a-InGaZnO₄ at a low density of 4.75 g/cm³, O atom (bonded to 2 In and 1 Ga; 2.78 Å from the defect) at an O vacancy holding one H (charge -1; as H on metal; the missing O was bonded to 2 Ga and 1 Zn; nearest metals Zn at 1.7 Å, Ga at 1.7 Å, Ga at 2.9 Å, Ga at 3.5 Å and In at 3.8 Å)
functional: HSE06 on r2SCAN geometries
remark: such values missed their lab check; a learned potential made the glass; metals trap two of the electrons, and in HSE06 such forms are almost never as stable as charge +1
¹⁷O quadrupole coupling C_Q (eQV_zz/h): 4.95 MHz

Mo [Im-3m], cleavage through a sheet of S on Mo sites in the (110) plane, 3.56 S per nm² or 1 per 4 primitive cells of the plane, neutral cell, cut between atomic planes 2.23 Å apart
functional: RPBE on rescaled r2SCAN geometries
remark: not checked against measurements
relaxed W_sep (total for the two surfaces): 3.73 J/m2

SiOCH, modeled as methylated amorphous SiO₂ with 2.8 Si-CH₃ and 1.4 OH per nm², reaction O-H* + SiH2(NEt2)2 → O-SiH(NEt2)2* + H2 (SiH2(NEt2)2 = bis(diethylamino)silane), slab cell with a surface area of 1.45 nm²
functional: ωB97M-V//r2SCAN+rVV10
remark: r2SCAN+rVV10 missed its lab check on barriers; one patch of a glass that a learned potential made; the slab may have a lower form
energy barrier with respect to the adsorbed state: 1.64 eV
apparent barrier (transition state vs. separated reactants): 0.58 eV

cubic MgO [Fm3̄m, #225], recoiling O atom, 6-fold coordinated by Mg, 184 atoms in the cell, 0 K, knock-on direction ≈3° from [100] and 3° from an outward bond vector, Mg atom 2.1 Å ahead and 0.1 Å off that line, one run with recoil energy 106 eV
functional: r2SCAN molecular dynamics
PKA displacement at t = 312.77 fs: 0.27 Å

rubidium–ruthenium neutral-atom pair in isolation, lowest-energy state found, with respect to the isolated atoms
functional: scalar-relativistic PBE0
remark: not checked against measurements
pair interaction energy at an interatomic distance of 0.3 Å: 9920.8 eV
pair interaction energy at an interatomic distance of 0.35 Å: 6674.3 eV
pair interaction energy at an interatomic distance of 0.4 Å: 4733.7 eV
pair interaction energy at an interatomic distance of 0.45 Å: 3363.3 eV
pair interaction energy at an interatomic distance of 0.5 Å: 2401.0 eV
pair interaction energy at an interatomic distance of 0.6 Å: 1326.7 eV

AlN (wurtzite), Sb content 33.3% of cation sites, unstressed single-domain crystal, disorder represented by a single Al₃₂Sb₁₆N₄₈ quasirandom cell
functional: PBEsol
remark: the same calculation in r2SCAN+rVV10 missed its lab check; the gap is narrow, which makes responses unsure
d31: -0.4 pm/V
d15: 1.1 pm/V

Al₀.₆₇Sc₀.₃₃N (wurtzite), B content 16.7% of cation sites, (0001) layer biaxially strained by +2%, one Al₂₄Sc₁₆B₈N₄₈ quasirandom cell, no configurational averaging
functional: r2SCAN+rVV10
crystallographic density: 3.319 g cm⁻³
effective polar phonon frequency perpendicular to c: 575 1/cm
c-axis effective polar phonon wavenumber: 415 1/cm

a-TiO₂ with a surface OH coverage of 4.1 per nm², bis(cyclopentadienyl)ruthenium adsorbed, 10 Pa gas pressure, 1.46 nm² cell
functional: transition-state theory on rev-vdW-DF2//r2SCAN+rVV10
remark: not checked against measurements; one patch of a glass that a learned potential made
log10 of the fractional coverage of physisorbed or chemisorbed intact molecules in equilibrium with the gas at 250 °C, not counting reactions: -4.4

gaseous CoCp(CO)2, name: dicarbonyl(cyclopentadienyl)cobalt
functional: ωB97X-D3(BJ)
Hirshfeld charge on Co: 0.00 e
sum of Hirshfeld atomic charges over the C5H5 ligand: 0.04 e
Hirshfeld fragment charge of each CO ligand: -0.02 e

freestanding ZrO₂ membrane with (011) faces and 8 cation layers, derived from the polar oIII polymorph (Pca2_1), polar axis: c, adsorbed H₂O: 1 per face, cell area: 38 Å²
functional: r2SCAN+rVV10
remark: not checked against measurements; it may have no barrier to the lower form; sensitive to the arrangement of H; only metastable
vacuum level of the positively polarized surface relative to the negatively polarized surface: -1.92 eV

Σ11 (554)/(-1-18)[1-10] asymmetric tilt grain boundary in bcc W
functional: r2SCAN + Landauer transport
remark: this method missed its lab check; may not be converged
ASR (area-specific resistance): 1.91 fΩ m²
average reflection probability R for electrons incident from the (554) grain: 61.3 %
average reflection probability R for electrons incident from the (1̄1̄8) grain: 63.0 %
Landauer conductance per unit cross-sectional area: 0.3257 ×10¹⁵ S/m²

cubic ZnSe [F4̄3m, #216], antiphase boundary on (110), after a lateral shift from the ideal structure, 2% in-plane biaxial compressive strain
functional: r²SCAN
excess volume per unit fault area, ΔV/A: 0.142 Å

L12 ScIr₃, crystal structure from r2SCAN
functional: r²SCAN
mean Fermi velocity vF: 5.32 ×10⁵ m/s

aqueous cleavage of the Si-Si bond of Si(BH3⁻)(SiH3)(OH)-SiH3 (a cluster model of silicon with boron) by OH⁻, explicit solvation by 3 further H2O, 1 mol dm⁻³ etchant, by an associative mechanism
functional: LC-ωPBE-D3(BJ)/SMD//B3LYP-D4
remark: this method missed its lab check; the change with temperature is unreliable; continuum solvation is poor at so high a charge
decadic logarithm of the Eyring–Polanyi rate per bond in s⁻¹ at 80 °C with etchant at 1 mol dm⁻³: -1.6

wurtzite AlN co-doped with Zn (12.5% of cation sites) and Sn (12.5% of cation sites), zero stress, one Al₃₆Zn₆Sn₆N₄₈ special quasirandom structure (SQS)
functional: r²SCAN
remark: not checked against measurements
lattice constant a: 3.176 Å
c-axis lattice constant: 5.104 Å

gas-phase dissociative ionization e⁻ + SiMe2(iPr) → SiMe(iPr)⁺ + CH3 + 2 e⁻
functional: ωB97M-V//ωB97X-D3(BJ)
remark: not checked against measurements
thermochemical reaction threshold ΔE(0 K): 10.11 eV